Computed values

Sc5SbTe4 (I4/m) was studied in DFT (r2SCAN), where its DOS near EF (about ±0.4 eV) equals 0.699 states/eV per atom.

Within GAM, Ta5Si3 (Fmmm, no. 69) is found to have a DOS near EF (about ±0.4 eV) of 0.378 states/eV per atom.

CaPb2SnTe4 (P2/m, no. 10) was studied in r2SCAN0, where its theoretical E_gap equals 1.66 eV.

A neutral Sb-on-B antisite (site 2 of 2) in InGa2B2Sb5 (Cm, no. 8) (30-atom simulation cell) was studied in DFT (r2SCAN), where its DOS near EF (about ±0.4 eV) equals 0.158 states/eV per atom.